Simulation summary

amorphous TiO2 with 4.1 OH per nm², reaction O-[C3H9Si]* + MoCl5 → O-MoCl4* + [C3H9Si]Cl at a full inhibitor layer of (dimethylamino)trimethylsilane (bound by SiMe3(NMe2) + H* → SiC3H9* + C2H7N; 3.4 per nm²), less one molecule per cell,, 1.46 nm² cell / rev-vdW-DF2//r²SCAN+rVV10 (remark: not checked against measurements; one patch of a glass that a learned potential made) / reaction energy (from the separated reactants to the adsorbed products) -0.98 eV
Si(111):H with one H per top Si, etch step (*Si)GeBr3 + HF(g) → *SiH + GeBr3F(g) (HF breaking the last Ge-Si back bond), A = 1.15 nm² per surface cell / transition-state theory on r²SCAN+rVV10 (remark: this method missed its lab check on barriers; a lower path may exist) / log10 of the rate of crossing the barrier in s⁻¹ (from the gas at 1 Torr, per free site, 25 °C) -29.9 / log10 of the rate of crossing the barrier in s⁻¹ (from the gas at 1 Torr, per free site, 250 °C) -15.9 / log10 of the rate of crossing the barrier in s⁻¹ (from the gas at 1 Torr, per free site, 600 °C) -8.3 / log10 of the rate constant of crossing the barrier in s⁻¹ (from the adsorbed state, 25 °C) -25.0 / log10 of the rate constant of crossing the barrier in s⁻¹ (from the adsorbed state, 250 °C) -9.3
interstitial O2 molecule in InGaZnO4 (amorphous, 270 K/ps cooling), site by a void, relaxed structure for q = 0: triplet O2, zero metal coordination on each O / HISS (remark: a learned potential made the glass; not checked against measurements, and a related check on crystals missed; one site in one model; includes a lasting rearrangement of the glass) / transition level below conduction band (0/-2) 1.33 eV / transition level below conduction band (0/-1) 1.28 eV / transition level below conduction band (-1/-2) 1.39 eV
amorphous 1:3:2 indium-gallium-zinc oxide, Ga atom (bonded to 4 O; 3.80 Å from the defect) at an O vacancy holding one H (charge -1; as H on metal; the missing O was bonded to 1 Ga and 3 Zn; nearest metals Ga at 1.6 Å, Zn at 1.6 Å, Ga at 2.0 Å, Ga at 3.2 Å and Ga at 3.3 Å) / DFT-r2SCAN (remark: such values missed their lab check; a learned potential made the glass; it may ionize in a larger cell; metals trap two of the electrons, and in HSE06 such forms are almost never as stable as charge +1; the sign means little, as η is near 1) / quadrupole coupling C_Q of ⁷¹Ga -17.0 MHz / field-gradient asymmetry η 0.98
β-carborundum, Ta interstitial / DFT-HSE06 (remark: a lower state may be missing; spin-orbit coupling matters here, and is left out; less sure for a partly filled d or f shell; a charge may not be stable; this method missed its lab check) / transition level above valence band (+4/+3) 0.53 eV / transition level below conduction band (+4/+3) 1.69 eV
clean copper (111) surface, reaction [C2H5O]* + Hf(NEtMe)4 → NEtMe* + [C2H5O]Hf(NEtMe)3 (Hf(NEtMe)4 = tetrakis(ethylmethylamido)hafnium) at a full inhibitor layer of ethanol (bound by EtOH → C2H5O* + ½ H2; 4.7 per nm²), slab cell with a surface area of 1.48 nm² / optB88-vdW//r²SCAN+rVV10 (remark: not checked against measurements; a surface atom is drawn up, over an unknown barrier) / reaction energy (from the separated reactants to the adsorbed products) -0.25 eV / reaction energy (from the separated reactants to the separated products) 0.64 eV
aqueous complexation of the [Cu(H2O)4]⁺ cation by the C3H6NO2⁻ anion to produce [Cu(C3H6NO2)(H2O)] + 3 H2O, ligand, in any protonation state: L-alaninate / DLPNO-CCSD(T)/CBS//B3LYP-D4 plus ωB97M-V/SMD solvation with no outer waters (remark: the same calculation in ωB97M-V/SMD missed its lab check; the method's mean absolute error on like measurements is 9.5 log units) / log10 of the binding constant at 25 °C 15.3
Hf2Ni [I4/mcm], cell and coordinates from the r²SCAN meta-GGA / LAK / mean Fermi velocity 2.59 ×10⁵ m/s
180° domain wall on (010) in polar orthorhombic (Pca21) ZrO2, with the tetragonal pattern reversed and the polar layers in register, which is locally Pbca, strained across the polar axis by 0% along a and +3% along b / r²SCAN+rVV10 (remark: not checked against measurements) / wall energy 5.6 mJ/m² / barrier for the whole wall to move one step (with oxygen staying in its cation tetrahedron) 479.7 mJ/m² / field that removes the barrier for the whole wall to move at 0 K (with oxygen staying in its cation tetrahedron) 25 MV/cm / change in polarization across the wall (with oxygen staying in its cation tetrahedron) 97.5 μC/cm² / expansion across the wall -3 pm
gas-phase reaction Ag(mmp) → Ag + mmp, mmp: 1-methoxy-2-methyl-2-propoxo / r²SCAN-D4//PBE0-D3(BJ) (remark: not checked against measurements) / bond dissociation enthalpy at 298 K 188.6 kJ/mol
zinc-blende SiGe [F-43m], Sn on Ge's site next to interstitial F, an ordered alloy, charge +1, atom: Si with 1 F at 1.68 Å and 3 Ge at 2.37 Å, 1.7 Å from the defect / r²SCAN ΔSCF (remark: such values missed their lab check; one k-point can split like atoms by about 0.3 eV; the frozen core may make Si's shifts 10 to 20% too large) / core-level Si 2p binding-energy shift (relative to the perfect crystal) 1.32 eV / initial-state part of the Si 2p shift (relative to the perfect crystal) 1.07 eV / final-state (screening) part of the Si 2p shift (relative to the perfect crystal) 0.25 eV
formation of MoF* and HF* from MoF2* and H* on Si-terminated MoSi2(10-11) (hexagonal phase) / rev-vdW-DF2 (remark: this method puts whole depositions too far uphill) / reaction energy (each species adsorbed separately) 0.91 eV
clean molybdenum (110) surface, reaction SiH3(NiPr2) → SiH2(NiPr2)* + H* (SiH3(NiPr2) = (diisopropylamino)silane) at a full inhibitor layer of aniline (bound by aniline → C6H6N* + ½ H2; 2.6 per nm²), less one molecule per cell,, 1.54 nm² supercell, gas pressure 10 Pa / transition-state theory on r²SCAN+rVV10 (remark: not checked against measurements; from a constrained structure, not a true saddle; other bonds change too; the true top may be higher; with estimated vibrations) / log10 of the net rate per site in s⁻¹, ignoring competing reactions (150 °C) 4.3 / log10 of the net rate per site in s⁻¹, ignoring competing reactions (250 °C) 4.3 / log10 of the net rate per site in s⁻¹, ignoring competing reactions (350 °C) 4.3
gas-phase dissociative ionization e⁻ + InMeF(dmp) → InF(dmp) + CH3⁺ + 2 e⁻, dmp: 3-dimethylaminopropyl / r²SCAN-D4//ωB97X-D3(BJ) (remark: not checked against measurements) / thermochemical threshold energy at 0 K 12.60 eV
OH⁻ attack on a Ge(OH)3-OGeH3 cluster representing GeO2 with Ge–O bond rupture in aqueous medium, extra explicit waters: 3, etchant: 1 M, mechanism: associative / PBE0-D3(BJ)/SMD//B3LYP-D4 (remark: this method missed its lab check) / Gibbs energy of the reactant complex relative to the separated reactants (25 °C) -8.9 kJ/mol / Gibbs energy of the first transition state relative to the separated reactants (Ge-O forms and H transfer, 25 °C) 30.0 kJ/mol / Gibbs energy of the intermediate relative to the separated reactants (adduct, 25 °C) -3.5 kJ/mol / Gibbs energy of the second transition state relative to the separated reactants (Ge-O breaks, 25 °C) 26.8 kJ/mol / Gibbs energy of the product complex relative to the separated reactants (25 °C) 0.0 kJ/mol
gas-phase reaction Cu(Me-amd)2 → Cu(Me-amd) + Me-amd, Me-amd: N,N'-dimethylacetamidinato / r²SCAN-D4//PBE0-D3(BJ) (remark: not checked against measurements) / bond dissociation enthalpy at 298 K 292.4 kJ/mol
the gas-phase reaction La(nPr)3 → La(nPr)2 + nPr / PBE0-D3(BJ) / La-C distance to the leaving ligand in the reactant 2.472 Å / total Wiberg-Mayer bond order to the leaving ligand 0.80 / relaxed force constant of the bond that breaks 121 N/m / Bader charge on the leaving ligand in the reactant -0.61 e / electronic dissociation energy to unrelaxed fragments 307 kJ/mol
Zr2Cd [I4/mmm], cell and coordinates from the r²SCAN meta-GGA / r²SCAN + Boltzmann transport with a constant mean free path (remark: this method missed its lab check; a component's sign depends on the scattering that is assumed) / ordinary weak-field Hall coefficient at 295 K (negative if electron-like) (field along a) 4.68 ×10⁻¹⁰ m³/C / ordinary weak-field Hall coefficient at 295 K (negative if electron-like) (field along c) -0.821 ×10⁻¹⁰ m³/C / ordinary weak-field Hall coefficient at 295 K (negative if electron-like) (averaged over directions) 2.85 ×10⁻¹⁰ m³/C
GaN(10-10) surface without adsorbates, reaction MoO2Cl2 → MoO2Cl* + Cl* (dissociative adsorption), lateral cell area of 0.99 nm² / r²SCAN+rVV10 (remark: not checked against measurements) / reaction energy (from the separated reactants to the product) -3.54 eV
bond scission in a free CH3CHF2 molecule to form CHF2 and CH3, parent molecule: 1,1-difluoroethane / CCSD(T)//ωB97X-D3(BJ) (remark: not checked against measurements) / bond dissociation energy at 0 K 4.11 eV
amorphous In-Zn oxide (In:Zn = 1:1), O atom (bonded to 3 In; 3.79 Å from the defect) at an O vacancy holding two H (charge +2; as one H on metal and a hydroxyl; the missing O was bonded to 2 In and 1 Zn; nearest metals Zn at 1.9 Å, In at 2.0 Å, In at 2.3 Å, In at 3.2 Å and In at 3.4 Å) / DFT-r2SCAN (remark: such values missed their lab check; a learned potential made the glass) / quadrupole coupling C_Q of ¹⁷O 5.38 MHz / field-gradient asymmetry η 0.41
ZnO (P63mc) at a doping level of 2.6×10²¹ cm⁻³ (6.25% substitution of O by Br), neutral dopants arranged periodically, fixed undoped r2SCAN cell, without spin-orbit interaction / TASK on r²SCAN geometries (remark: the same calculation in HSE06 missed its lab check) / optical effective mass along c (undoped host with as many electrons in rigid bands) 0.545 m_e / optical effective mass perpendicular to c (undoped host with as many electrons in rigid bands) 0.567 m_e
one Ni atom on free-standing pristine monolayer 1H-WSe2, at 4% biaxial tension / rev-vdW-DF2 on r²SCAN+rVV10 geometries (remark: the same calculation in r2SCAN+rVV10 missed its lab check) / binding energy (at its deepest site, against the free atom, positive if bound) 3.46 eV / energy relative to the free atom (at the transition state for passing through) -2.57 eV
monoclinic hafnium dioxide, complex formed by the H interstitial and a Hf monovacancy, charge state -3 / DFT-r2SCAN / Bader charge of O (one atom 1.5 Å from the defect's centre) -1.34 e / Bader charge of O (one atom 1.9 Å from the defect's centre) -1.24 e / Bader charge of O (one atom 2.3 Å from the defect's centre) -1.23 e / Bader charge of O (one atom 2.6 Å from the defect's centre) -1.30 e / Bader charge of O (one atom 2.7 Å from the defect's centre) -1.28 e / Bader charge of O (one atom 2.8 Å from the defect's centre) -1.30 e